Simulation summary

Calculations on C at the Σ3 (112)[1-10] coherent twin boundary in bcc W (interstitial, 2.71 solute atoms/nm²) with r²SCAN yield a closest C-W approach of 2.05 Å, a Bader charge on the carbon solute of -1.74 e and a change in grain boundary normal expansion with respect to the clean boundary of 0.12 Å.